Q: What does LAK with a full core hole on r²SCAN geometries give for an O atom (neighbours Ga at 1.80 Å (which has 4 O), Zn at 1.87 Å (4 O), In at 2.20 Å (6 O); 3.53 Å from the defect) at an O vacancy (charge 0; the missing O was bonded to 1 Ga and 2 Zn; nearest metals Zn at 1.8 Å, Zn at 2.4 Å, Ga at 3.5 Å, Zn at 3.6 Å and Zn at 3.6 Å) in amorphous InGaZnO4 (remark: such values missed their lab check; a learned potential made the glass; it may ionize in a larger cell; includes a lasting rearrangement of the glass)?
A: The O K-edge absorption onset shift relative to the same atom without the defect is -0.35 eV and the O K-edge absorption centroid shift relative to the same atom without the defect is 0.28 eV.

Q: What does transition-state theory on rev-vdW-DF2//r²SCAN+rVV10 give for MoOF4 adsorbed on a full inhibitor layer of bis(dimethylamino)dimethylsilane (bound by SiMe2(NMe2)2 + H* → SiC4H12N* + C2H7N; 2.1 per nm²) on amorphous SiO2 surface with an OH density of 4.1 nm⁻² (surface cell area 1.45 nm²) (remark: not checked against measurements; one patch of a glass that a learned potential made; the slab has a lower form; with estimated vibrations)?
A: The kB T² d ln k_des/dT for molecular desorption at 400 °C is 0.90 eV, the log10 of the rate coefficient for molecular desorption in s⁻¹ at 250 °C is 9.4, the log10 of the rate coefficient for molecular desorption in s⁻¹ at 400 °C is 11.4 and the log10 of the rate coefficient for molecular desorption in s⁻¹ at 550 °C is 12.6.